At the r²SCAN level, an O atom (bonded to 3 Ga; 3.10 Å from the defect) at an O vacancy holding two H (charge +2; as one H on metal and a hydroxyl; the missing O was bonded to 4 Ga; nearest metals Ga at 1.8 Å, Ga at 2.1 Å, Ga at 2.2 Å, Ga at 2.4 Å and Ga at 3.3 Å) in Ga$_{2}$O$_{3}$ in the amorphous state (remark: such values missed their lab check; a learned potential made the glass) shows a ¹⁷O quadrupole coupling constant (C_Q) of 5.68 MHz and an EFG asymmetry parameter η of 0.57.
According to transition-state theory on rev-vdW-DF2//r²SCAN+rVV10 (no better than guessing on published processes), the initial uptake of (1-ethyl-1,4-cyclohexadiene)(ethylbenzene)ruthenium after the inhibitor acetic acid (100 Pa; a layer with a one-molecule gap in each cell wherever it stays, which leaves SiOCH with none) on pristine Ru(0001) against a methylated amorphous SiO$_{2}$ model of SiOCH bearing 2.8 Si-CH$_{3}$ and 1.4 OH groups per nm² (precursor at 10 Pa) (remark: this method missed its lab check on sticking probabilities; first steps on ideal surfaces, not a film's selectivity; one patch of a glass that a learned potential made; the limits are for a further step that takes 1 s or no time; the slab may have a lower form; this approach missed its lab check on selectivity; uptake on Ru(0001) is rough; uptake on SiOCH may be too low) has a lower estimate of log10 of the relative uptake rate, Ru(0001) vs. SiOCH, at T = 150 °C of -17.5, a lower estimate of log10 of the relative uptake rate, Ru(0001) vs. SiOCH, at T = 250 °C of -13.7, a lower estimate of log10 of the relative uptake rate, Ru(0001) vs. SiOCH, at T = 350 °C of -11.2, a maximum log10 ratio of uptake rates, Ru(0001) over SiOCH, at 150 °C (upper bound) of -15.0, a maximum log10 ratio of uptake rates, Ru(0001) over SiOCH, at 250 °C (upper bound) of -9.1 and a maximum log10 ratio of uptake rates, Ru(0001) over SiOCH, at 350 °C (upper bound) of -5.8.